Computed values

Task: estimate the DFT (PBEsol) result for ZrWSn2Se6S2 (space group C2/m).
Answer: transverse acoustic velocity v_T in polycrystalline form 1.696 km s⁻¹ and Debye temperature from elastic wave velocities 193.3 K

Q: What does DFT (PBEsol) give for CaZn2PI3 (space group Pm)?
A: The transverse acoustic velocity v_T in polycrystalline form is 1.169 km s⁻¹ and the Debye temperature from elastic wave velocities is 122.1 K.

Q: What does r2SCAN meta-GGA give for Ga4S4TeSe (space group Imm2)?
A: The transverse acoustic velocity v_T in polycrystalline form is 2.359 km s⁻¹ and the Debye temperature from elastic wave velocities is 263.9 K.

Task: estimate the MACE-MPA-0 (machine-learned potential) result for Mg4ZnS3Se2 (space group Cm).
Answer: transverse acoustic velocity v_T in polycrystalline form 2.642 km s⁻¹ and Debye temperature from elastic wave velocities 305.4 K